RPBE run on CuZnS2 (R3m), compare: mixture finished: GGA-RPBE atomic volume = 19.65 Å^3/atom, formation energy computed using the RPBE functional = -0.424 eV atom⁻¹